Within r2SCAN, SmBiO2S (P3m1) (temperature: 300, carriers: holes, doping: 19) is found to have an AMSET hole mobility along the second-best axis at 300 K of 11 cm²/(V s), a Fröhlich scattering fraction for holes in the impurity-free crystal at 300 K of 96 %, a hole drift mobility μ computed using AMSET at a carrier density of 10¹⁹ cm⁻³ and 300 K of 36 cm²/(V s), a σ (p = 10¹⁹ cm⁻³, 300 K, AMSET) of 58 S/cm, a dimensionless figure of merit at 300 K, optimized over hole concentration, for an assumed phonon thermal conductivity of 0.22 and a hole deformation potential of 0.5 eV.
CsRbPtC2 (P3m1) (temperature: 300, carriers: holes, doping: 19) was studied in r2SCAN, where its AMSET hole mobility along the second-best axis at 300 K equals 0 cm²/(V s), its Fröhlich scattering fraction for holes in the impurity-free crystal at 300 K equals 90 %, its 1/τ_POP (holes, pure crystal, 300 K) equals 210.2 per ps, its σ (p = 10¹⁹ cm⁻³, 300 K, AMSET) equals 36 S/cm, its hole deformation potential equals 3.7 eV and its electronic relative permittivity εel provided to AMSET equals 6.3.
Within r2SCAN, ThH2I2 (P-3m1) (temperature: 300, carriers: holes, doping: 19) is found to have an AMSET hole mobility along the second-best axis at 300 K of 43 cm²/(V s), a Fröhlich scattering fraction for holes in the impurity-free crystal at 300 K of 95 %, a hole drift mobility μ computed using AMSET at a carrier density of 10¹⁹ cm⁻³ and 300 K of 43 cm²/(V s), a σ (p = 10¹⁹ cm⁻³, 300 K, AMSET) of 69 S/cm, a dimensionless figure of merit at 300 K, optimized over hole concentration, for an assumed phonon thermal conductivity of 0.23 and a hole deformation potential of 3.3 eV.